First-principles data

At the HSE06+D3(BJ) level, SnHf$_{2}$S$_{5}$Te in #156 shows a calculated band gap of 0.00 eV.
At the DFT (LDA) level, CSe2 in P42/mnm (at 3 GPa) shows a lowest ω$_{opt}$(Γ) (< 0 if imaginary) of 37.09 cm^-1.
At the HSE06+BSE level, CClF$_{3}$ in #36 (at 1.5 GPa) shows a binding energy of the first direct exciton of 3.896 eV, a spectral position of the lowest-energy bright exciton of 7.071 eV and a refractive index n at 589 nm with electron-hole interaction of 1.547.
According to DFT-PBEsol, IrHgS4 in P2/m has a lowest ω$_{opt}$(Γ) (< 0 if imaginary) of 56.11 cm^-1.